Ni2AuAgSn4(010) surface (C2/m) (film thickness 6.1 Å) was studied in DFT-HSE06 (remark: doubtful: it includes the strain energy of another functional's geometry), where its γ_surf equals 0.95 J/m2.
Within DFT-r2SCAN, the Se_{Hg}⁰ defect in HgZn2Se2Te (P3m1) (24 atoms per supercell, pure elements as reference) is found to have a formation energy of 1.91 eV.
The C_{i}⁰ defect in W3MoCu2Al10 (P4/mmm) (32 atoms per supercell, pure elements as reference) was studied in N12 (remark: doubtful: it includes the strain energy of another functional's geometry), where its formation energy equals 0.60 eV.
The v_{Ta}⁰ defect (site 3 of 4) in Zr3Ta4C7 (P1) (42 atoms per supercell, pure elements as reference) was studied in r2SCAN+SOC (remark: doubtful: it includes the strain energy of another functional's geometry), where its formation energy equals 5.48 eV.
Within DFT-r2SCAN, Sr5Au4Ge (P4/mmm) is found to have a ΔE_f of -0.72 eV/atom.
Within r2SCAN+SOC, Ca2LaN2 (R-3m) is found to have a cell volume per atom of 22.3 Å^3/atom.
Within r2SCAN+SOC, TaRh2Al(110) surface (P4/mmm) (film thickness 4.1 Å) is found to have a work function Φ of 4.52 eV.
Within DFT-r2SCAN, Mg4Hf4SbAs3 (Amm2) is found to have an avg. distance from As to its 9 NNs of 2.905 Å.
CoAg(10-10) surface (P-3m1) (film thickness 9.3 Å) was studied in DFT-HSE06, where its computed E_gap equals 0.00 eV.
Within optPBE-vdW, the Co_{Ni} defect in MnFeNi2 (P4/mmm) (1 out of 16) is found to have a mean density of states in a window of roughly ±0.4 eV centred on E_F of 1.099 states/eV per atom, a net spin magnetisation per cell of 0.000 μ_B and a maximum atom-resolved spin moment of 2.770 μ_B.
Within DFT (LDA), a 2D sheet of Mn2Ga2Se5 (remark: not the ground state) is found to have a work function Φ of 4.13 eV.
VWMoPd (I4mm) was studied in DFT-PBEsol, where its computed E_gap equals 0.00 eV.